Nb2CN in P3m1, (11-20) surface, 6.5 Å film; r²SCAN; mean density of states in a window of roughly ±0.2 eV centred on EF: 0.493 states/eV per atom